Calculated properties

ordered Ta₂Al₀.₅Ga₀.₅ [I422, tetragonal]; r2SCAN; density: 13.44 g/cm³; mean distance to the nearest neighbour: 2.649 Å; lattice constant a: 6.309 Å; lattice constant c: 5.094 Å; mean distance from the Ga site to its 10 nearest neighbours: 2.669 Å
intermetallic ScRhCuZn [F4̄3m, cubic]; LDA; volume: 14.0 Å³/atom
Pb3Bi2S6 [R-3m]; r²SCAN+rVV10+SOC; formation energy: -0.50 eV/atom
MgSSeZn [P1, triclinic], under biaxial strain of +2.4% in the (001) plane, other dimensions fixed; r2SCAN (remark: without LO-TO splitting); highest zone-center phonon: 331 cm-1
sodium barium phosphide Na₄BaP₂ [R3̄m, rhombohedral]; HSE06; volume: 25.3 Å³/atom
CuAu-ordered AlCuS₂, pressurized to 6 GPa; sX-LDA; calculated smallest direct gap: 2.998 eV [observed: AlCuS2 (chalcopyrite, I-42d) at ambient pressure: band gap 3.5 eV (298 K)]
CaHfNbIr2 [I-4m2]; HSE06; density of states within about 0.2 eV of the Fermi level: 0.495 states/eV per atom
cubic N₄Si₃, +5.4% shear, axes [001] and [110]; HISS; calculated smallest direct gap: 4.816 eV [observed: unstrained N4Si3 (γ, spinel, Fd-3m): band gap 5.05 eV]